NaCaMnO₄ (Cmcm, No. 63) / harmonic phonons (r2SCAN+U, with PBEsol+U's Born charges) / lowest optical phonon at Γ (negative if imaginary) by r2SCAN+U: -22 cm⁻¹ / highest phonon at Γ without the LO shift by r2SCAN+U: 872 cm⁻¹ / lowest phonon among the waves that double the cell (negative if imaginary) by r2SCAN+U: 0 cm⁻¹ / most imaginary phonon (negative, or 0 if there is none) by r2SCAN+U: -22 cm⁻¹ / top of the phonon spectrum by r2SCAN+U: 913 cm⁻¹
pyrochlore Lu2V2O7 (Fd-3m), element: Lu / harmonic phonons (r2SCAN+U, with PBEsol+U's Born charges) / lowest optical phonon at Γ (negative if imaginary) by r2SCAN+U: 35 cm⁻¹ / highest phonon at Γ without the LO shift by r2SCAN+U: 766 cm⁻¹ / lowest phonon among the waves that double the cell (negative if imaginary) by r2SCAN+U: 20 cm⁻¹ / most imaginary phonon (negative, or 0 if there is none) by r2SCAN+U: 0 cm⁻¹ / top of the phonon spectrum by r2SCAN+U: 788 cm⁻¹ / mean phonon frequency by r2SCAN+U: 332 cm⁻¹
InV₃O₉ (C2/c, No. 15) / r2SCAN+U, harmonic / lowest optical phonon at Γ (negative if imaginary) by r2SCAN+U: 30 cm⁻¹ / highest phonon at Γ without the LO shift by r2SCAN+U: 1034 cm⁻¹ / lowest phonon among the waves that double the cell (negative if imaginary) by r2SCAN+U: 15 cm⁻¹ / top of the phonon spectrum by r2SCAN+U: 1044 cm⁻¹
Cu₅O₂(AsO₄)₂ (P1̄, No. 2) / harmonic phonons (r2SCAN+U, with PBEsol+U's Born charges) / lowest optical phonon at Γ (negative if imaginary) by r2SCAN+U: 69 cm⁻¹ / highest phonon at Γ without the LO shift by r2SCAN+U: 907 cm⁻¹ / lowest phonon among the waves that double the cell (negative if imaginary) by r2SCAN+U: 10 cm⁻¹ / most imaginary phonon (negative, or 0 if there is none) by r2SCAN+U: 0 cm⁻¹ / top of the phonon spectrum by r2SCAN+U: 938 cm⁻¹ / mean phonon frequency by r2SCAN+U: 371 cm⁻¹